Simulation summary

Q: What does DD-PBE0 on HSE06 geometries give for a C atom occupying an O lattice site in alpha-Al2O3 (R-3c) (charge +3, spin 1/2, about C1 symmetry, nucleus: O with 1 C at 1.41 Å and 3 Al at 1.89 to 2.19 Å, 1.41 Å from the atom with the most spin)?
A: The isotropic hyperfine parameter a for ¹⁷O is -10.3 MHz, the uniaxial hyperfine constant b of the oxygen-17 nucleus (A∥ = a + 2b) is -14.9 MHz, the CQ(¹⁷O) is -7.91 MHz and the Voronoi atomic spin population ρ is 0.076 electrons.

Task: estimate the PBEsol on HSE06 geometries result for a pair made of a Hf atom occupying an In lattice site and the O self-interstitial in ZnGaInO4 (P2/m) (Ga and Zn ordered in rows, charge +2, spin 1/2, on the In site with 6 O at a mean 2.19 Å, about Cs symmetry, nucleus: O with 1 O at 1.32 Å and 2 In at 2.26 to 2.27 Å, part of the defect, 1.32 Å from the atom with the most spin).
Answer: isotropic hyperfine parameter a for ¹⁷O -14.5 MHz, uniaxial hyperfine constant b of the oxygen-17 nucleus (A∥ = a + 2b) -59.1 MHz, CQ(¹⁷O) 13.9 MHz and Voronoi atomic spin population ρ 0.338 electrons

Q: What does PBEsol on HSE06 geometries give for a pair made of a C atom occupying an O lattice site and an interstitial F atom in monoclinic HfO2 (P21/c) (charge 0, spin 1/2, on the O site with 3 Hf at a mean 2.08 Å, about C1 symmetry, nucleus: O with 4 Hf at 2.10 to 2.26 Å, 2.72 Å from the atom with the most spin) (remark: a lower, rearranged state exists)?
A: The isotropic hyperfine parameter a for ¹⁷O is -14.4 MHz, the uniaxial hyperfine constant b of the oxygen-17 nucleus (A∥ = a + 2b) is -3.55 MHz, the CQ(¹⁷O) is -1.05 MHz and the Voronoi atomic spin population ρ is 0.028 electrons.

Q: What does PBEsol on HSE06 geometries give for a pair made of a vacant O site and a vacant Zr site in monoclinic ZrO2 (P21/c) (charge -3, spin 1/2, on the O site with 3 Zr at a mean 2.09 Å, about C1 symmetry, nucleus: O with 4 Zr at 2.12 to 2.28 Å, 4.93 Å from the atom with the most spin)?
A: The isotropic hyperfine parameter a for ¹⁷O is -5.61 MHz, the uniaxial hyperfine constant b of the oxygen-17 nucleus (A∥ = a + 2b) is -1.07 MHz and the Voronoi atomic spin population ρ is 0.010 electrons.

Q: What does HSE give for a pair made of a Ga atom occupying a Si lattice site and a N atom occupying an O lattice site in alpha-quartz SiO2 (charge 0, spin 1, about C1 symmetry, nucleus: O with 2 Si at 1.59 to 1.62 Å, 2.63 Å from the atom with the most spin)?
A: The isotropic hyperfine parameter a for ¹⁷O is -8.20 MHz, the uniaxial hyperfine constant b of the oxygen-17 nucleus (A∥ = a + 2b) is -2.62 MHz, the CQ(¹⁷O) is -5.14 MHz, the η_EFG is 0.19, the Voronoi atomic spin population ρ is 0.032 electrons and the s-orbital spin population in the atom's PAW sphere is 0.002 electrons.

Task: estimate the r2SCAN on HSE06 geometries result for a Ga atom occupying a Hf lattice site in ordered Hf0.5Zr0.5O2 (Pc) (polar orthorhombic phase, Hf and Zr in alternate (001) planes, charge +1, spin 1, about C1 symmetry, nucleus: O with 1 Ga at 1.95 Å and 2 Zr at 2.05 to 2.20 Å, 2.73 Å from the atom with the most spin) (remark: a lower, rearranged state exists; in a test radical the isotropic part was over 25% off the all-electron value).
Answer: isotropic hyperfine parameter a for ¹⁷O -4.03 MHz and uniaxial hyperfine constant b of the oxygen-17 nucleus (A∥ = a + 2b) -4.48 MHz

Task: estimate the PBEsol on HSE06 geometries result for a pair made of a F atom occupying an O lattice site and a vacant N site in sinoite (Si2N2O) (charge +1, spin 1/2, about C1 symmetry, nucleus: O with 2 Si at 1.60 to 1.64 Å, 3.82 Å from the atom with the most spin) (remark: this charge is never the stable one).
Answer: isotropic hyperfine parameter a for ¹⁷O -49.2 MHz, uniaxial hyperfine constant b of the oxygen-17 nucleus (A∥ = a + 2b) -5.48 MHz, CQ(¹⁷O) -4.82 MHz and Voronoi atomic spin population ρ 0.040 electrons